Simulation summary

GeSbSe3 (space group R-3, no. 148) by rVV10 => B0 32 GPa